[PBEsol ΔSCF on r2SCAN+rVV10 geometries] amorphous SiO2 with 4.1 OH per nm², C atom (in a molecule with no bond to the surface; bonded to 3 H and C) of intact adsorbed EtOH, coverage 0.69 per nm² (remark: not checked against measurements; one small patch, and a learned potential made the glass; the surface is metastable, as it has a lower form): core-level C 1s binding-energy shift (relative to C bonded to 3 H and C in gaseous EtOH) = -0.53 eV
[RPBE ΔSCF on r2SCAN+rVV10 geometries] bare Ru(0001), C atom (bonded to 2 H and 2 C; one of 2 alike) of intact adsorbed (benzene)(1,3-cyclohexadiene)ruthenium, coverage 0.99 per nm² (remark: not checked against measurements; partly dissociated, with a bond stretched by over 18%; at best metastable, as a reacted form is lower; the hole is probably overscreened in this small cell; a charge-transfer final state, so the main line may lie higher): core-level C 1s binding-energy shift (relative to C bonded to 2 H and 2 C in gaseous Ru(C6H6)(chd), after adding the adsorbate-free surface's work function) = 0.09 eV